crystal  system  functional  remark  result
V_O in the a-SiO₂/Mo(110) stack (two Mo(110) electrodes, O excess of 1.8 nm⁻²)  distance to the outermost electrode plane 8.1 Å, interface 1, in am-SiO₂, coordination 2 Si, sheet density 8.9×10¹³ cm⁻²  r2SCAN  one site in one model  defect charge state q at the Fermi level of the electrode 0.00 e; number of electrons donated to the metal gate by the defect, Bader partitioning 0.01; nearest Si-Si distance spanning the vacancy 2.43 Å
interstitial oxygen in an orthorhombic-phase Hf₀.₅Zr₀.₅O₂ stack with (001)-oriented tungsten top and bottom electrodes  6.6 Å from the electrode's outer plane at interface 1, in the orthorhombic Hf0.5Zr0.5O2, 7.5×10¹³ per cm²  HSE06  one site in one model; the defect moves or rebonds away from this site; the charge is unsure  defect charge state q at the Fermi level of the electrode -2 e
oxygen vacancy in a Ti₃AlC(001)/a-HfO₂/Ti₃AlC(001) electrode stack  distance to the outermost electrode plane 6.1 Å, interface 1, in am-HfO₂, coordination 3 Hf, sheet density 7.2×10¹³ cm⁻²  HSE06  one site in one model; includes a false magnetism of the electrode  defect charge state q at the Fermi level of the electrode 0.00 e; number of electrons donated to the metal gate by the defect, Bader partitioning 0.09; nearest Hf-Hf distance spanning the vacancy 3.18 Å
oxygen vacancy in TiN(001)/m-ZrO₂(010)/TiN(001) stack with oxygen content raised by 5.5 atoms per nm²  site in the monoclinic-phase ZrO₂ film with 3 Zr bonds, 6.7 Å from the electrode's outermost plane at interface 2, 9.2×10¹³ cm⁻²  LAK  one site in one model  defect charge state q at the Fermi level of the electrode 2 e; number of electrons donated to the metal gate by the defect, Bader partitioning 0.75